DFT results

## Ba12SrAu6 (Im-3)
r2SCAN results
magnetisation: 0.009 T
spin polarisation at Fermi level: -5 %

## Ru2TaZr (Fm-3m)
r2SCAN results
magnetisation: 0.058 T
spin polarisation at Fermi level: 46 %

## AgYbGe (P-62m)
r2SCAN results
magnetisation: 0.079 T
spin polarisation at Fermi level: -71 %

## Ca2ScNpN4 (P2/m)
r2SCAN results
magnetisation: 0.21 T

## ULa3Rb3Te8 (R-3m)
r2SCAN+rVV10 results
magnetisation: 0.037 T

## Np3CeO8 (Cmmm)
r2SCAN+U results
magnetisation: 0.65 T

## ZrFeSi2 (Cmce)
r2SCAN results
magnetisation: 0.009 T
spin polarisation at Fermi level: 0.0 %

## Ir3La8Te4Se (R-3m)
r2SCAN+rVV10 results
magnetisation: 0.017 T
spin polarisation at Fermi level: -6 %

## CePb2RbCl8 (P2/m)
r2SCAN+U results
magnetisation: 0.028 T

## ZnCeSiH (P3m1)
r2SCAN results
magnetisation: 0.18 T
spin polarisation at Fermi level: 97 %

## Fe6Co2CaSr7O24 (Amm2)
r2SCAN+U results
magnetisation: 0.77 T
spin polarisation at Fermi level: 94 %

## TlCr2V3S8 (Cm)
r2SCAN results
magnetisation: 0.18 T